W [Pm$\bar{3}$n], A15-type structure, fully relaxed shear deformation in the (011)[100] system | GGA-PBEsol (remark: the same calculation in r2SCAN missed its lab check) | ideal shear strength (first peak of the true stress) 20.2 GPa